We ran HSE06 on a boron monovacancy paired with a silicon-for-boron substitution (V_B–Si_B) in c-BN (charge -1, spin 1/2, about Cs symmetry, nucleus: B with 4 N at 1.52 to 1.59 Å, 1.52 Å from the atom with the most spin) (remark: in a test radical the isotropic part was over 25% off the all-electron value) and found that its principal ¹¹B hyperfine coupling constant of smallest magnitude is -14.0 MHz, its intermediate-magnitude principal value of A(¹¹B) is -22.9 MHz, its largest-magnitude principal value of A(¹¹B) is -23.6 MHz and its core-polarization contribution to the ¹¹B isotropic hyperfine coupling constant is 2.24 MHz.